Task: estimate the RPBE on r2SCAN geometries result for Au migration by the interstitial mechanism in NbN [P-6m2] (remark: not checked against measurements).
Answer: barrier to migration parallel to the (001) plane 2.13 eV, migration barrier in all three dimensions 3.13 eV, dissolution energy of Au at the rate-limiting saddle point (reference: bulk gold) 14.59 eV, energy of the true interstitial relative to the lowest-energy configuration, in which it occupies a host site 1.35 eV and diffusion barrier between interstitial sites, excluding paths that rest on a host atom's site 1.78 eV

Q: What does r2SCAN meta-GGA give for antimony diffusion via vacancies in NbC (niobium monocarbide) [Fm-3m, No. 225] (on the Nb sublattice, in a pair with one Nb vacancy) (remark: not checked against measurements; activation energies built on it missed their lab check)?
A: The migration barrier in all three dimensions is 4.73 eV and the highest saddle-point energy for solute jumps, relative to the most stable solute–vacancy pair is 2.40 eV.